Cs2KNp2O7 (No. 2); r2SCAN+U; 5p-projected electron count per Cs site in the occupied bands 5.9; normalized first moment of the occupied Cs 5p projected density of states about the VBM -7.92 eV; 3p-projected electron count per K site in the occupied bands 6.0; normalized first moment of the occupied K 3p projected density of states about the VBM -12.73 eV; 6d-projected electron count per Np site in the occupied bands 1.6; normalized first moment of the occupied Np 6d projected density of states about the VBM -3.75 eV